intermetallic PdAu2 (001) [No. 63], 4.1 Å film | PET-OMat-S (machine-learned potential) | E_surf: 1.1 J m-2
CsInTe3 (cesium indium telluride) [No. 14], (010)-oriented surface, 19.9 Å film | GGA-PBEsol | avg. NN distance rNN: 2.995 angstrom | extent of the slab's atomic coordinates along the surface normal: 18.14 angstrom | separation of the closest pair of atoms: 2.767 angstrom
LaNi2P2 (lanthanum nickel phosphide) [No. 139], (100)-oriented surface, 7.9 Å film | r2SCAN+rVV10 | density of states N(E) averaged over approximately EF ± 0.2 eV: 0.694 states/eV per atom
Pb4HfZrSn2O12 [No. 38] | mBJ | me*: 0.47 m0
ordered AlP0.5As0.5 [No. 115] | GGA-PBEsol | cell volume per atom: 22 Å^3/atom
PtS (platinum sulfide) [No. 131], (101)-oriented surface, 15.3 Å film | RPBE | ionization potential (IP): 5.3 eV
Sc3InGa2N6 (scandium indium gallium nitride) [No. 5] | GGA-PBE | ρ: 5.806 g/cm3 | avg. NN distance rNN: 2.179 angstrom | unit-cell parameter a: 5.539 angstrom | b-axis lattice constant: 9.426 angstrom | c-axis lattice parameter: 5.538 angstrom | ∠(a, c) of the conventional cell: 110.6 degrees
Si4GeC3 [No. 215], B_Ge defect, 1 in 4 | GGA-PBEsol (remark: doubtful) | density of states N(E) averaged over approximately EF ± 0.4 eV: 0.171 states/eV per atom
FeTi2S4 (iron titanium sulfide) [No. 12], (001)-oriented surface, 5.0 Å film | LDA (remark: doubtful) | density of states N(E) averaged over approximately EF ± 0.2 eV: 0.701 states/eV per atom
PbS (lead sulfide), (001) film, about 12 Å thick | r2SCAN+rVV10 | electron affinity: 2.9 eV
LaY3O6 (lanthanum yttrium oxide) [No. 156] | B3LYP+D3(BJ) | calculated widest gap in the density of states around EF: 5.953 eV | calculated E_gap (HOMO-LUMO): 5.953 eV
ordered CaTe0.75Se0.25 [No. 221] | GGA-PBEsol | ε∞ (isotropic average): 6.647 | long-wavelength index of refraction (isotropic average): 2.578 | optical anisotropy Δn (ne − no): 0.000
TaMoN2 [P-6m2], neutral Mo vacancy, 36-atom cell, from the pure elements | GGA-PBEsol | E_form: -0.6 eV
SnBiSbTe4 [No. 160], Zr_Bi defect, 1 in 4 | rev-vdW-DF2 | unit-cell parameter a: 4.403 angstrom | c-axis lattice parameter: 41.47 angstrom | average nearest-neighbor distance at the 6-coordinate dopant site: 2.956 angstrom | volumetric strain based on volume per atom: -0.551 %
CdI2-type PtSe2, sheet, 2 layers | MS2 | ionization potential (IP): 5.0 eV
intermetallic NiMg (110) [No. 221], 8.5 Å film | LDA | calculated VBM–CBM gap: 0.0 eV
ScGaN2 [P4/mmm] | GGA-PBE (remark: doubtful) | density of states N(E) averaged over approximately EF ± 0.4 eV: 0.038 states/eV per atom
VSiC2 [No. 156] | GGA-PBEsol | density of states N(E) averaged over approximately EF ± 0.4 eV: 0.446 states/eV per atom
intermetallic NaLaGa8 (010) [No. 12], 4.4 Å film | GGA-PBE | avg. NN distance rNN: 2.752 angstrom | extent of the slab's atomic coordinates along the surface normal: 2.662 angstrom | separation of the closest pair of atoms: 2.598 angstrom
α-Al2O3 (0001) [No. 167], 8.7 Å film | r2SCAN+D4 | calculated VBM–CBM gap: 5.7 eV; vs experiment: bulk Al2O3 (corundum, R-3c): band gap = 9.1 eV (300 K, normal-incidence specular reflectance)
Sc2CSe (11-20) [No. 160], 7.6 Å film | r²SCAN | electron affinity: 2.7 eV
intermetallic Ag4In3Sn [No. 25] | r²SCAN (remark: doubtful: it includes the strain energy of another functional's geometry) | E_form: 0.0 eV per atom
InGaAl2P3As [No. 8] | GGA-PBE | ρ: 3.703 g/cm3 | avg. NN distance rNN: 2.424 angstrom | unit-cell parameter a: 13.30 angstrom | b-axis lattice constant: 3.998 angstrom | c-axis lattice parameter: 6.960 angstrom | ∠(a, c) of the conventional cell: 100.0 degrees
TaSnS2Se2 [Pm] | r2SCAN+D3(BJ) | cell volume per atom: 24 Å^3/atom